Simulation summary

According to optB88-vdW//rev-vdW-DF2, the reaction SiH3CH3* → SiH2CH3* + H* on Si-terminated TaSi2(10-12) precovered with 9.2 Cl per nm² (1.53 nm² cell) (remark: the same calculation in rev-vdW-DF2 missed its lab check on clean surfaces' barriers; the layer has a lower arrangement that the search missed; the surface itself rearranges; the layer rearranges into a higher form than its reference, and a lower one may exist; may include a further rebuilding of the surface; the layer is metastable) has an apparent activation barrier, referenced to the gas-phase reactant of 0.73 eV and a transition-state energy relative to that on the clean surface, both referenced to the gas phase of 1.32 eV.
According to RPBE//rev-vdW-DF2, MoI4(ads) → MoI3(ads) + I(ads) on Mo(110) at an O precoverage of 10.7 nm⁻² (1.12 nm² cell) (remark: the layer has a lower arrangement that the search missed; the saddle has no imaginary mode on a rigid slab; the layer rearranges into a higher form than its reference, and a lower one may exist) has an apparent activation barrier, referenced to the gas-phase reactant of 0.27 eV.
At the RPBE//rev-vdW-DF2 level, the reaction HCHO* → CH2* + O* on Ir(111) precovered with 2.5 Me-amd per nm² (1.61 nm² cell, Me-amd: N,N'-dimethylacetamidinate) (remark: any barrier to entering the layer is left out) shows an apparent activation barrier, referenced to the gas-phase reactant of 0.83 eV.
At the r²SCAN+rVV10//rev-vdW-DF2 level, the elementary step NH3* → NH2* + H* on CH2CHCH2-covered Ru(0001) with 2.9 preadsorbed CH2CHCH2 per nm² (1.02 nm² cell) (remark: the same calculation in rev-vdW-DF2 missed its lab check on clean surfaces' barriers; any barrier to entering the layer is left out) shows an apparent activation barrier, referenced to the gas-phase reactant of 0.22 eV.
At the r²SCAN+rVV10//rev-vdW-DF2 level, the reaction AlH3(N(CH3)3)* → AlH2(N(CH3)3)* + H* on Rh(111) precovered with 1.9 acac per nm² (1.57 nm² cell, acac: acetylacetonate) (remark: the same calculation in rev-vdW-DF2 missed its lab check on clean surfaces' barriers; the slab's lower magnetic state isn't used) shows an apparent activation barrier, referenced to the gas-phase reactant of -4.24 eV.
According to optB88-vdW//rev-vdW-DF2, the reaction Cu(P(CH3)3)(acac)* → Cu(P(CH3)3)* + acac* on Al-terminated θ-CuAl2(001) precovered with 8.2 O per nm² (1.83 nm² cell, acac: acetylacetonate) (remark: the same calculation in rev-vdW-DF2 missed its lab check on clean surfaces' barriers; the layer has a lower arrangement that the search missed; the saddle has no imaginary mode on a rigid slab; the surface itself rearranges; counts from the reactant's rearranged layer; the search may have missed a lower arrangement of the layer; any barrier to entering the layer is left out; the saddle is mainly another motion than the bond's breaking) has an apparent activation barrier, referenced to the gas-phase reactant of -3.76 eV.
According to rev-vdW-DF2, Cl loss from adsorbed Al(CH3)2Cl to give Al(CH3)2* and Cl* on the Al/Ni termination of NiAl(110) after preadsorption of 7.5 CH3/nm² (0.94 nm² cell) (remark: this method missed its lab check on clean surfaces' barriers; the layer has a lower arrangement that the search missed; the barrier may be far too high, as the path may not begin at the reactant's lowest pose; the layer rearranges into a higher form than its reference, and a lower one may exist; any barrier to entering the layer is left out) has an apparent activation barrier, referenced to the gas-phase reactant of 0.24 eV.
According to r²SCAN+rVV10//rev-vdW-DF2, the reaction SiH3N(CH3)2* → N(CH3)2* + SiH3* on Si-terminated PtSi(011) (axes b < a < c) precovered with 3.8 N(CH3)2 per nm² (1.58 nm² cell) (remark: the same calculation in rev-vdW-DF2 missed its lab check on clean surfaces' barriers; any barrier to entering the layer is left out) has an apparent activation barrier, referenced to the gas-phase reactant of -0.26 eV.
At the RPBE//rev-vdW-DF2 level, Cl loss from adsorbed Si2Cl6 to give SiCl2SiCl3* and Cl* on the Co/Si termination of CoSi(100) after preadsorption of 2.6 CH2CHCH2/nm² (1.17 nm² cell) shows an apparent activation barrier, referenced to the gas-phase reactant of 1.00 eV and a transition-state energy relative to that on the clean surface, both referenced to the gas phase of 0.77 eV.
According to r²SCAN+rVV10//rev-vdW-DF2, the reaction Si2H6* → 2 SiH3* on Si-terminated IrSi(011) (axes b < a < c) precovered with 5.1 F per nm² (1.57 nm² cell) (remark: the same calculation in rev-vdW-DF2 missed its lab check on clean surfaces' barriers; any barrier to entering the layer is left out; only an estimate, as no saddle converged; further bonds break past the saddle) has an apparent activation barrier, referenced to the gas-phase reactant of -0.23 eV.